DFT (PBE) predicts that LaLuO$_3$ (P$\bar{3}$m1) (6 GPa) has a volume of 14.0 Å³/atom.